First-principles data

* a-InGaZnO4 model prepared by cooling at 270 K/ps, Ga atom (bonded to 4 O; 3.91 Å from the defect) at an O vacancy (charge 0; the missing O was bonded to 2 In and 1 Ga; nearest metals In at 1.0 Å, In at 2.2 Å, Ga at 2.9 Å, Ga at 3.4 Å and Zn at 3.7 Å): r2SCAN (remark: such values missed their lab check; a learned potential made the glass; the structure isn't a minimum in HSE06) ⁷¹Ga quadrupolar coupling constant C_Q 24.1 MHz, electric field gradient asymmetry parameter 0.48
* amorphous In-Ga-Zn-O (In:Ga:Zn = 1:3:2), Ga atom (bonded to 5 O; 3.40 Å from the defect) at an O vacancy (charge +2; the missing O was bonded to 2 In and 1 Zn; nearest metals In at 2.2 Å, In at 2.5 Å, Zn at 2.7 Å, Ga at 3.4 Å and Ga at 3.5 Å): LAK on r2SCAN geometries (remark: such values missed their lab check; a learned potential made the glass; includes a lasting rearrangement of the glass) ⁷¹Ga quadrupolar coupling constant C_Q -20.3 MHz